Calculated properties

When BiGe2Sb3Te8 (Cm) (P = 1.5 GPa) is calculated with HSE03, the calculated bandgap is 0.0 eV.
When ordered TaSi0.5Ge0.5 (Pmmm) (P = 6 GPa) is calculated with DFT (PBE), the cell parameter a is 3.546 Å, the unit-cell parameter b is 3.812 Å, the length of lattice vector c is 4.706 Å, the density is 12.08 g/cm^3, the mean NN distance is 2.603 Å and the smallest first-neighbour distance of germanium is 2.603 Å.
We ran PW91 on CInTi2 MAX phase (P = 9 GPa) and found that its calculated bandgap is 0.0 eV. As measured, CInTi2 (P63/mmc) at ambient pressure has a band gap of 0 eV (a metal, no gap).
When InGa2N3 (Cm) (-1% uniaxial strain along [010]) is calculated with PW91, the strain energy E_s is 0.857 meV per atom and the applied uniaxial stress (σ > 0 for tension) is -2.040 GPa.
We ran optB88-vdW on delafossite CuRhO2 (R-3m) (+0.8% uniaxial strain along [1-100]) and found that its calculated E_g^dir is 1.107 eV.
We ran DFT (PBEsol) on Ta3NbO10 (Cm) (-0.75% biaxial strain in the (100) plane) (remark: doubtful) and found that its m_e* is 0.55 m_e.
We ran rigid-ion Morse (force field) on ordered Sn0.5Si0.5O2 (P2_1) (remark: doubtful: it relaxed to a cell whose proportions differ from the given one's by over 8%) and found that its G_VRH is 30.19 GPa, its VRH Young's modulus is 62.75 GPa, its polycrystalline Poisson's ratio ν (Hill average) is 0.039, its longitudinal wave velocity of the polycrystalline aggregate is 3.957 km/s, its polycrystalline shear wave velocity is 2.740 km/s and its θ_D from the mean sound velocity is 363.8 K.
When GeHfO4 (Pmmn) is calculated with DFT (PBEsol), the hole effective mass m_h* harmonically averaged over directions is 1.556 m_e.
We ran r2SCAN meta-GGA on CGe (P3m1) (remark: without LO-TO splitting) and found that its highest-frequency Γ mode without LO–TO splitting is 785 cm^-1.
We ran DFT (PBEsol) on CaMnN2 (P6_3/mmc) (spins antiparallel between neighbouring (0001) planes) and found that its magnetization M is 0.0 Bohr magnetons per atom.
We ran SevenNet-l3i5 (machine-learned potential) on CsGaOSe (Pmm2) and found that its V/N is 26 Å3/atom.
We ran revPBE+D3 on Na3As-type Rb3Sb (-3% uniaxial deformation along [1-100]) and found that its strain energy E_s is 2.091 meV per atom and its applied uniaxial stress (σ > 0 for tension) is -0.457 GPa.
We ran GFN1-xTB (tight binding) on WZ AsIn and found that its G_VRH is 14.69 GPa, its VRH Young's modulus is 40.34 GPa, its C11 is 73.03 GPa, its C12 is 44.61 GPa, its C13 is 37.64 GPa and its C33 is 91.01 GPa. In experiments on AsIn (F-43m), the shear modulus is 28 GPa and the Young's modulus is 76 GPa (polycrystal).
When CuInO3 (R3m) (-1.6% uniaxial strain along [0001]) is calculated with DFT (PBEsol), the D(E) averaged from about 0.2 eV below to about 0.2 eV above E_F is 0.352 states/eV per atom, the strain energy E_s is 1.395 meV per atom and the applied uniaxial stress (σ > 0 for tension) is -2.632 GPa.
We ran r2SCAN meta-GGA on ordered Sn0.25Ge0.375Si0.375 (Cm) and found that its D(E) averaged from about 0.2 eV below to about 0.2 eV above E_F is 0.025 states/eV per atom.
When BaPbHf2O6 (P4/mmm) is calculated with LDA+U (remark: doubtful), the m_e* is 0.83 m_e.
When a 2D sheet of Cd2Cl6Zn is calculated with SevenNet-0 (machine-learned potential) (remark: without LO-TO splitting), the highest-frequency Γ mode without LO–TO splitting is 208 cm^-1.
When AgAl5Ti2 (P2) is calculated with PET-OMat-S (machine-learned potential) (remark: without LO-TO splitting), the highest-frequency Γ mode without LO–TO splitting is 308 cm^-1.
We ran PET-MAD-S 1.6 (machine-learned potential) on GeHf2O8Sn (Cmmm) (-1.5% isotropic strain within the (010) plane) and found that its V/N is 11 Å3/atom.
When cubic RbCdF3 (Pm-3m) is calculated with PBE+SOC, the calculated E_g^dir is 4.337 eV.
When Na2CO3 (C2/m) (+3% uniaxial strain along [001], other dimensions held) is calculated with PBE+D3, the hole effective mass m_h* harmonically averaged over directions is 2.886 m_e, the strain energy E_s is 2.110 meV per atom and the applied uniaxial stress (σ > 0 for tension) is 1.887 GPa.
We ran MACE-MPA-0 (machine-learned potential) on IrPdSi2 (Pmn21) and found that its min. optical phonon freq. at Γ (imag. as negative) is 72.51 cm^-1.
When Al2GaInO6 (Cm) (-1.5% isotropic strain within the (010) plane) is calculated with r2SCAN meta-GGA, the calculated E_g^dir is 3.633 eV.
When ordered GaP0.5As0.5 (P-4m2) is calculated with DFT-LDA, the hole effective mass m_h* harmonically averaged over directions is 0.141 m_e.